DFT results

r²SCAN+rVV10 predicts that rhombohedral Sn₂S₃ (tin sesquisulfide) (space group R3̄) (orbitals: S Sn) has a share of S p at the bottom of a free layer's empty states of 45 %, a share of Sn s at the bottom of a free layer's empty states of 29 % and a share of Sn p at the bottom of a free layer's empty states of 18 %.